Computed values

crystal	space group	system	method	remark	result
UFeAs2	P4/nmm	-	DFT-PBEsol	-	magnetization M 0.1 μB/atom
PrAuO3	R-3c	-	DFT-r2SCAN	-	ΔE_f -1.8 eV per atom
Cu2In2SnSb	R3m	-	MACE-MPA-0 (machine-learned potential)	without LO-TO splitting	highest optical phonon frequency at Γ 129 1/cm
CF5NS2	P-1	-	r²SCAN0	-	computed band gap 5.7 eV
Ce2FeGe4	Amm2	-	DFT-r2SCAN	-	magnetization M 0.3 μB/atom
In2GaSbN4	Amm2	-	DFT-PBEsol	-	minimum optical phonon frequency ω_min at the Γ point (imaginary modes negative) 59.57 1/cm
In3GaAl2Sb6	Pm	-	DFT-r2SCAN	-	average volume per atom 32 Å³/atom
BaLiBi	P6_3/mmc	+1.8% shear strain between [0001] and [1-100]	DFT (LDA)	-	effective mass of electrons 0.07 m₀